Calculated properties

- SrCaZr2O6 (P4/mmm): r2SCAN D_calc 4.779 g cm⁻³, nearest-neighbor distance averaged over all atoms 2.231 Å, lattice parameter a 4.133 Å, c 8.264 Å, Zr-site bond length averaged over the 6 nearest neighbours 2.066 Å
- Ti6MoSb2 (P-62m): PBEsol D_calc 6.540 g cm⁻³, nearest-neighbor distance averaged over all atoms 2.679 Å, lattice parameter a 7.332 Å, c 3.418 Å, Mo-site bond length averaged over the 6 nearest neighbours 2.508 Å
- InGeTe4 (Cmc2_1), at 1.5 GPa: r2SCAN+rVV10 D_calc 6.778 g cm⁻³, nearest-neighbor distance averaged over all atoms 2.845 Å, In-site bond length averaged over the 8 nearest neighbours 3.246 Å
- Lu3CuSiSe7 (P63): PBEsol D_calc 7.544 g cm⁻³, nearest-neighbor distance averaged over all atoms 2.426 Å, lattice parameter a 10.03 Å, c 5.908 Å, Lu-site bond length averaged over the 9 nearest neighbours 2.974 Å
- Cd4Ag4Bi3Sb (I4mm): PBEsol D_calc 9.706 g cm⁻³, nearest-neighbor distance averaged over all atoms 2.920 Å, lattice parameter a 6.402 Å, c 13.61 Å, Cd-site bond length averaged over the 9 nearest neighbours 3.047 Å
- intermetallic LaAg2Ga2 (I4/mmm): r2SCAN D_calc 7.800 g cm⁻³, nearest-neighbor distance averaged over all atoms 2.714 Å, lattice parameter a 4.486 Å, c 10.45 Å, Ga-site bond length averaged over the 5 nearest neighbours 2.600 Å
- barium gold mercury antimonide (Ba3Au2Hg2Sb4) (P-3m1): r2SCAN D_calc 8.009 g cm⁻³, nearest-neighbor distance averaged over all atoms 3.019 Å, lattice parameter a 4.817 Å, c 17.48 Å, average Ba-site bond length (first coordination sphere) 3.772 Å
- gadolinium cobalt germanide (GdCoGe3) (Pmn2_1): PBEsol D_calc 8.164 g cm⁻³, nearest-neighbor distance averaged over all atoms 2.371 Å, lattice parameter a 5.873 Å, b-axis length 5.453 Å, c 5.513 Å, minimum distance from Co to any other atom 2.232 Å
- intermetallic Ag4Au5Zn (P2/m): r2SCAN D_calc 14.41 g cm⁻³, nearest-neighbor distance averaged over all atoms 2.798 Å, lattice parameter a 7.148 Å, b-axis length 2.898 Å, c 8.460 Å, conventional-cell β 103.0 degrees
- Pb2MgSeTe2 (I4/mmm): r2SCAN D_calc 6.846 g cm⁻³, nearest-neighbor distance averaged over all atoms 2.868 Å, lattice parameter a 4.513 Å, c 18.41 Å, Mg-site bond length averaged over the 6 nearest neighbours 3.075 Å
- CuSb2Se6 (C2/m): r2SCAN+rVV10 D_calc 5.668 g cm⁻³, nearest-neighbor distance averaged over all atoms 2.484 Å, lattice parameter a 12.03 Å, b-axis length 3.890 Å, c 10.14 Å, conventional-cell β 105.2 degrees
- ZnMoO4 (I41/a): PBEsol D_calc 5.679 g cm⁻³, nearest-neighbor distance averaged over all atoms 1.831 Å, lattice parameter a 4.791 Å, Zn-site bond length averaged over the 8 nearest neighbours 2.289 Å; vs experimental value: ZnMoO4 (P-1): density 4.34 g/cm³
- PtNi3SiGe (P-6m2): r2SCAN D_calc 10.56 g cm⁻³, nearest-neighbor distance averaged over all atoms 2.372 Å, lattice parameter a 4.073 Å, c 5.167 Å, Pt-site bond length averaged over the 11 nearest neighbours 2.597 Å
- intermetallic Mo3Co2Cu3 (P-62m): r2SCAN D_calc 9.404 g cm⁻³, nearest-neighbor distance averaged over all atoms 2.508 Å, lattice parameter a 6.823 Å, c 2.612 Å, Mo-site bond length averaged over the 12 nearest neighbours 2.635 Å
- strontium indium germanide (SrIn4Ge3) (P4/mmm): r2SCAN D_calc 6.123 g cm⁻³, nearest-neighbor distance averaged over all atoms 2.905 Å, lattice parameter a 4.507 Å, c 10.21 Å, In-site bond length averaged over the 4 nearest neighbours 2.961 Å
- tantalum mercury bromide (Ta2HgBr6) (C2/m): r2SCAN+D3(BJ) D_calc 6.880 g cm⁻³, nearest-neighbor distance averaged over all atoms 2.676 Å, lattice parameter a 13.98 Å, b-axis length 3.368 Å, c 10.70 Å, conventional-cell β 92.84 degrees
- ordered Hg0.5Cd0.5Se0.5Te0.5 (R3m): PBEsol D_calc 6.842 g cm⁻³, nearest-neighbor distance averaged over all atoms 2.687 Å, lattice parameter a 4.472 Å, c 21.84 Å, Cd-site bond length averaged over the 4 nearest neighbours 2.742 Å
- C5H8BrIN2OSe (P-1): r2SCAN+D3(BJ) D_calc 2.620 g cm⁻³, nearest-neighbor distance averaged over all atoms 1.322 Å, lattice parameter a 7.849 Å, b-axis length 8.715 Å, c 9.290 Å, average Se-site bond length (first coordination sphere) 1.850 Å
- C7H6BrN3O4S2 (P1): r2SCAN+D3(BJ) D_calc 2.163 g cm⁻³, nearest-neighbor distance averaged over all atoms 1.258 Å, lattice parameter a 4.840 Å, b-axis length 6.422 Å, c 8.903 Å, average Br-site bond length (first coordination sphere) 1.888 Å
- intermetallic Ti3Ni4 (I4/mmm): r2SCAN D_calc 6.942 g cm⁻³, nearest-neighbor distance averaged over all atoms 2.491 Å, lattice parameter a 3.078 Å, c 19.11 Å, Ni-site bond length averaged over the 14 nearest neighbours 2.718 Å
- intermetallic EuMg5 (P6/mmm): PBEsol D_calc 2.880 g cm⁻³, nearest-neighbor distance averaged over all atoms 3.107 Å, lattice parameter a 6.044 Å, c 4.984 Å, Eu-site bond length averaged over the 18 nearest neighbours 3.774 Å; vs experimental value: EuMg5 (P63/mmc): density 2.7 g/cm³ (X-ray density, X-ray diffraction)
- intermetallic FePt3Co8 (P2/m): PBEsol D_calc 13.06 g cm⁻³, nearest-neighbor distance averaged over all atoms 2.540 Å, lattice parameter a 5.113 Å, b-axis length 3.613 Å, c 8.065 Å, conventional-cell β 108.3 degrees
- lead beryllium zinc selenide (PbBeZn2Se4) (P3m1): HSE06 D_calc 5.596 g cm⁻³, nearest-neighbor distance averaged over all atoms 2.435 Å, lattice parameter a 3.961 Å, c 14.47 Å, Be-site bond length averaged over the 4 nearest neighbours 2.339 Å
- Rb2SnPbAsBi (P3m1), P3m1 order with 50% unlike pairs: HSE06 D_calc 5.633 g cm⁻³, nearest-neighbor distance averaged over all atoms 3.123 Å, lattice parameter a 8.873 Å, c 13.50 Å